NaBi, (110) film, about 12 Å thick ({100} on the underlying cubic axes), with Ag for the outermost Na by PBEsol -> average nearest-neighbor distance ⟨dNN⟩ 3.116 Å, thickness between the outermost atoms 9.765 Å, substituent–host NN distance in the slab 2.930 Å
Pb3Sn2SeTe4 in I4mm, no. 107, (100)-oriented surface, 8.9 Å film by r²SCAN -> ionization energy 4.61 eV
PbI2 in P6_3mc, no. 186, sheet, 3 layers by PBEsol+D3(BJ) -> ionization energy 6.19 eV
AgIn, (100) film, about 7 Å thick (on the ordered crystal's own axes) by PBE -> workfunction 4.14 eV
HfZrNbN3 in P2_1/m, no. 11, (100)-oriented surface, 11.2 Å film by PBE -> electronic DOS in a window of about ±0.2 eV centered on the Fermi energy 0.487 states/eV per atom
IrPd2NiGe2 in P4/nmm, no. 129 by r²SCAN -> electronic DOS in a window of about ±0.4 eV centered on the Fermi energy 0.403 states/eV per atom
BaMn2P2 in I4/mmm, (101) surface, 10.8 Å film by PBEsol -> average nearest-neighbor distance ⟨dNN⟩ 2.424 Å, vertical distance between the film's topmost and bottommost nuclei 9.682 Å, closest atom–atom distance 2.214 Å
Ta2CSe in Imm2 by PET-OMat-S (machine-learned potential) -> V/N 14.7 Å3/atom
LaPd2Ge2 in I4/mmm, no. 139, (100)-oriented surface, 6.5 Å film by r²SCAN -> average nearest-neighbor distance ⟨dNN⟩ 2.618 Å, vertical distance between the film's topmost and bottommost nuclei 4.612 Å, closest atom–atom distance 2.436 Å
AuZr2 in I4/mmm, (001) surface, 17.1 Å film by SevenNet-l3i5 (machine-learned potential) -> surface energy γ 1.67 J m-2
frohbergite (FeTe2), (001)-oriented surface, 9.7 Å film by LDA (remark: doubtful) -> electronic DOS in a window of about ±0.2 eV centered on the Fermi energy 1.003 states/eV per atom
In5P4Sb in R3m, no. 160, (11-20)-oriented surface, 8.5 Å film by PBEsol -> E_vac − E_CBM 3.94 eV